Simulation summary

When CaCdPH (No. 186) is calculated with r²SCAN (remark: without LO-TO splitting), the highest zone-center phonon frequency is 1356 cm⁻¹. When LuCu4In (No. 216) ((001) plane strained biaxially by +3.6%) is calculated with GGA-PBEsol, the volume is 15 Å³ per atom. When Pd3FeZn2 (No. 123) is calculated with HSE (remark: doubtful: the run may have ended in a false, metastable or unconverged electronic or spin state), the density of states within about 0.2 eV of the Fermi level is 0.217 states/eV per atom and the spin polarisation near the Fermi level is -16.87 %. When Ti2TaGe6 (No. 21) is calculated with AM05, the formation energy is -0.5 eV per atom. When LuZnPO (R-3m) is calculated with HSE, the calculated band gap is 1.8 eV. When Sc2BiAsO6 (No. 160) is calculated with optB88-vdW, the hole mass (harmonic mean over directions) is 1.835 m_e. We ran GGA-PBEsol on MgCu2SiS4 (No. 31) ((010) plane strained biaxially by -2.4%) (remark: without LO-TO splitting) and found that its highest zone-center phonon frequency is 525 cm⁻¹. We ran r²SCAN0 on Li3N (No. 221) and found that its calculated smallest direct gap is 3.523 eV.